{"compound": "Hg2NaSr", "space_group": "Fm-3m, No. 225", "method": "r²SCAN", "theoretical band gap [eV]": 0.00}
{"compound": "CdHgSeTe", "space_group": "R3m", "method": "HSE06", "theoretical band gap [eV]": 0.29}
{"compound": "PdPtGeSi", "space_group": "Pmn21", "system": "2 + 2 superlattice", "method": "LDA", "theoretical band gap [eV]": 0.00}
{"compound": "CdSeTeZn", "space_group": "P-4m2, No. 115", "system": "2/2 superlattice", "method": "PBE+D3(BJ)", "theoretical band gap [eV]": 0.60}